Computed values

lithium boride (LiB) (space group P6_3/mmc), cell parameters taken from IrB
functional: PBEsol
remark: without LO-TO splitting
highest phonon wavenumber at q = 0 (without LO–TO splitting): 597 cm^-1

Al3BP3As (space group Pmm2), -0.75% equibiaxial strain in (001)
functional: r2SCAN
largest As–ligand distance in the first coordination shell: 2.394 Å
ε_⊥ (normal to the (001) plane): 0.586 %

WNbCSn (space group P-3m1)
functional: r2SCAN+SOC
atomic volume: 15.3 Å3/atom

Mg5Y (space group P4/mmm)
functional: optB88-vdW
near-Fermi-level density of states (DOS, window half-width ≈ 0.2 eV): 0.615 states/eV per atom

ordered GaP0.5As0.25Sb0.25 (space group P3m1), -2% axial strain in the [1-100] direction
functional: SG4
strain energy per atom: 2.602 meV/atom
longitudinal stress in uniaxial tension (+) or compression (−): -2.006 GPa

Lu-Ni-Ga compound LuNiGa (space group P-6m2)
functional: optB86b-vdW
atomic volume: 17.3 Å3/atom

V-W compound VW2 (space group I4/mmm)
functional: PET-OMat-S (machine-learned potential)
atomic volume: 15.2 Å3/atom

strontium palladium antimonide (SrPd2Sb) (space group R-3m)
functional: PBEsol
wavenumber of the lowest-lying optical phonon at the Brillouin zone centre (negative if imaginary): 61.19 cm^-1
phonon contribution to the basal-plane electrical resistivity at 300 K: 14.94 μΩ-cm
phonon-limited electrical resistivity ρ_c at 300 K: 174.6 μΩ-cm
electron-phonon coupling constant λ: 0.396
electronic mean free path at T = 300 K: 7.455 nm

Hf2TiS3Se3 (space group R3)
functional: vdW-DF3-opt2
atomic volume: 22.3 Å3/atom

La-Ag-In compound LaAgIn5 (space group P4/mmm)
functional: HSE06
enthalpy of formation: -0.35 eV atom⁻¹

Mg-Y-Au-Cd compound MgYAu2Cd2 (space group P-3m1), +1.5% equibiaxial strain in (0001)
functional: HSE12
atomic volume: 21.8 Å3/atom

Sr-Ag-Zn compound SrAg2Zn (space group R-3m)
functional: MACE-MPA-0 (machine-learned potential)
G_VRH: 18.14 GPa
Young's modulus (Voigt–Reuss–Hill average): 46.54 GPa
C11: 77.71 GPa
C12: 33.17 GPa
C13: 18.14 GPa
C33: 44.89 GPa